Within MACE-MPA-0 (machine-learned potential), Si₅C₃Ge₂ (space group Cm, No. 8) is found to have a shear modulus (Hill average) of 50.02 GPa, a Young's modulus (Hill average) of 133.2 GPa, a Poisson's ratio (Hill average) of 0.332 and a Vickers hardness (empirical estimate) of 7.553 GPa.